A surface O atom (bonded to Si, and to Ru of the adsorbate; 0.3 Å below the adsorbate-free surface's top heavy atom) beside the adsorbed product of the step O-Ru(C5H5)* + H2O + H2O → O-Ru(OH)* + CpH + H2O (earlier: RuCp2 binds at O-H and loses Cp as CpH) on α-cristobalite SiO2(101) with 4.9 single silanols per nm² (coverage 0.61 per nm²) was studied in r²SCAN on r²SCAN+rVV10 geometries (remark: the product may have lower forms), where its atoms-in-molecules (AIM) charge on O in the ground state equals -1.39 e, its q_Bader(O) with the core hole (hole charge included) equals -0.81 e, its ground-state μ_spin(O) equals 0.14 μ_B and its on-site spin magnetic moment μ_s of O (XPS final state, with core hole) equals 0.04 μ_B.